* calcium peroxide in Immm, No. 71: AFQMC crystal binding energy relative to isolated atoms 4.588 eV atom⁻¹
* tellurium disulfide in C2, No. 5: AFQMC crystal binding energy relative to isolated atoms 2.745 eV atom⁻¹